First-principles data

r²SCAN-D4/SMD//B3LYP-D4 with no outer waters gives the reaction [Ce(H2O)8]³⁺ + C4H4O6²⁻ ⇌ [Ce(C4H4O6)(H2O)6]⁺ + 2 H2O in aqueous solution (ligand, in any protonation state: L-tartrate) (remark: the same calculation in ωB97M-V/SMD missed its lab check; the method's mean absolute error on like measurements is 8.8 log units; Ce's f orbital was held fixed, which can move it by several kJ/mol) a log K for binding at 25 °C of 11.8.